DFT results

Ar migration by the interstitial mechanism in RhSi [Pnma] (at rest Ar takes a site of Si and pushes that atom out, at the highest saddle for diffusion along [010], Ar next to 2 Rh and 3 Si, host Si displaced off the lattice sites) was studied in DFT (r2SCAN) (remark: rough, from a coarse k-mesh), where its V_rel equals 28.5 Å^3.
Within DD-r2SCAN, the complex formed by a substitutional sulfur dopant and an oxygen interstitial in silicon-I (global-minimum configuration found for each charge state) is found to have a defect relaxation volume in charge state +2 at EF = E_VBM of 10.9 Å^3, a relaxation volume in charge state +2 with the Fermi level at the conduction band minimum of 5.4 Å^3, a min. slope of formation energy vs. (001) biaxial tensile strain across orientational variants of the defect, q = +2, EF = VBM of -87 meV/%, a maximum dE_f/dε over defect orientations for biaxial tensile strain in the (001) plane, q = +2, EF at the VBM of -82 meV/%, a minimum ∂E_form/∂ε over orientations, uniaxial tension along [110] with lateral relaxation, charge state +2, Fermi level at Ev of -93 meV/% and a max. dE_f/dε over orientations (uniaxial stress ∥ [110], tensile ε > 0, q = +2, EF = E_VBM) of 12 meV/%.
Within hybrid DFT (HSE06), a divacancy (V2) in diamond-cubic germanium (global-minimum configuration found for each charge state) (remark: the spin is unsure) is found to have a relaxation volume in charge state 0 of -26.5 Å^3, a slope of the defect formation energy versus biaxial strain in the (001) plane (tensile positive) for charge state 0 of 156 meV/%, a strain derivative of the defect formation energy for uniaxial stress along [110] (tensile strain positive), charge state 0, minimum over defect orientations of 21 meV/% and a rate of change of the formation energy with uniaxial-stress tensile strain along [110], q = 0, highest value over orientations of 132 meV/%.
Within DFT (r2SCAN), the complex formed by a nitrogen-for-oxygen substitution and a nitrogen-for-oxygen substitution in monoclinic zirconia [P21/c] (global-minimum configuration found for each charge state) (remark: not checked against measurements) is found to have a defect relaxation volume in charge state +3 at EF = E_VBM of 3.5 Å^3 and a relaxation volume in charge state +3 with the Fermi level at the conduction band minimum of 3.9 Å^3.
Within DFT (r2SCAN), Lu on Hf's site next to S on O's site in monoclinic HfO2 [P21/c] (in its lowest form at each charge) (remark: not checked against measurements) is found to have a defect relaxation volume in charge state +3 at EF = E_VBM of 10.1 Å^3, a relaxation volume in charge state +3 with the Fermi level at the conduction band minimum of 12.7 Å^3, a change in formation energy per unit tensile biaxial strain in the (001) plane for charge state +3 with the Fermi level at the valence band maximum of -263 meV/% and a ∂E_form/∂ε for [100] uniaxial loading with free lateral relaxation, tensile strain positive, charge +3, Fermi energy at the VBM of -34 meV/%.
Interstitial Br in zinc-blende GaAs [F-43m] (in the lowest form on its migration path) was studied in DFT (r2SCAN) (remark: this method missed its lab check), where its defect relaxation volume in charge state +1 at EF = E_VBM equals 31.8 Å^3 and its relaxation volume in charge state +1 with the Fermi level at the conduction band minimum equals 49.5 Å^3.
A helium interstitial in zircon-type ZrSiO4 (ground-state configuration along the migration path) was studied in hybrid DFT (HSE06) (remark: not checked against measurements), where its relaxation volume in charge state 0 equals 2.6 Å^3.
Within DFT (r2SCAN), C bound to the N vacancy in AlNTi2 [P63/mmc] (carbon with 6 Ti in its first coordination shell) (remark: rough, from a coarse k-mesh) is found to have a V_rel of 2.3 Å^3.
Within DD-r2SCAN, the complex formed by an aluminum-for-hafnium substitution and a titanium-for-hafnium substitution in ordered Hf0.5Zr0.5O2 [Pc] (ordered phase of the alloy, minimum-energy defect configuration at each q) (remark: the pair may not be bound; not checked against measurements) is found to have a defect relaxation volume in charge state -3 at EF = E_VBM of 3.3 Å^3 and a relaxation volume in charge state -3 with the Fermi level at the conduction band minimum of -3.2 Å^3.
The complex formed by a fluorine-for-oxygen substitution and a hafnium-for-aluminum substitution in theta-alumina [C2/m] (global-minimum configuration found for each charge state) was studied in hybrid DFT (HSE06) (remark: not checked against measurements), where its relaxation volume in charge state 0 equals 13.5 Å^3, its slope of the defect formation energy versus biaxial strain in the (001) plane (tensile positive) for charge state 0 equals -285 meV/% and its strain coefficient of the formation energy for uniaxial stress along [100], tension positive, charge state q = 0 equals -100 meV/%.
Within hybrid DFT (HSE06), the complex formed by a nitrogen-on-oxygen antisite defect and an oxygen-on-nitrogen antisite defect in Si2N2O (disilicon dinitride oxide) [Cmc21] (global-minimum configuration found for each charge state) (remark: not checked against measurements) is found to have a defect relaxation volume in charge state +1 at EF = E_VBM of -1.5 Å^3 and a relaxation volume in charge state +1 with the Fermi level at the conduction band minimum of 7.8 Å^3.
Within hybrid DFT (HSE06), the complex formed by a fluorine-for-oxygen substitution and a tin-for-zinc substitution in wurtzite zinc oxide [P63mc] (global-minimum configuration found for each charge state) (remark: not checked against measurements) is found to have a defect relaxation volume in charge state +1 at EF = E_VBM of 12.3 Å^3, a relaxation volume in charge state +1 with the Fermi level at the conduction band minimum of 14.9 Å^3, a change in formation energy per unit tensile biaxial strain in the (001) plane for charge state +1 with the Fermi level at the valence band maximum of -157 meV/%, a minimum ∂E_form/∂ε over orientations, uniaxial tension along [100] with lateral relaxation, charge state +1, Fermi level at Ev of -56 meV/% and a max. dE_f/dε over orientations (uniaxial stress ∥ [100], tensile ε > 0, q = +1, EF = E_VBM) of -20 meV/%.